Simulation summary

When perovskite SrTiO3:Ca,Hf (1 Ca_Sr + 1 Hf_Ti per 8 f.u.) (one quasi-random cell, stress-free) is calculated with HSE06 on r2SCAN+rVV10 geometries (remark: not checked against measurements; the perovskite cell's tilts and polarity may come from its cation order), the E_form from 0.875 perovskite-type SrTiO3 and 0.125 perovskite-type CaHfO3 is 66.0 meV per formula unit.